Crystal; Symmetry; Method; Enthalpy of formation [eV atom⁻¹]; experiment
TiCl3 (titanium trichloride); C2/m, #12; r2SCAN+U+rVV10; -1.90; TiCl3 (phase not stated): formation enthalpy = -165 kcal/mol (298 K)